{"formula": "intermediate of the gas-phase ligand exchange Co(acac)2 + SiCl4 → Co(acac)Cl + SiCl3OC(CH3)(CHC(CH3)(O))", "case": "quartet, with both the old and the new bonds; acac: acetylacetonate", "xc": "ωB97X-D3(BJ)", "d(Co–O) for the bond broken by the reaction [Å]": 2.05, "Co–O Mayer BO (bond cleaved in the reaction)": 0.48, "d(Si–Cl) for the bond broken by the reaction [Å]": 2.46, "Si–Cl Mayer BO (bond cleaved in the reaction)": 0.56, "d(Co–Cl) for the bond formed by the reaction [Å]": 2.30, "cobalt-chlorine bond order from Mayer analysis for the bond that the reaction forms": 0.60}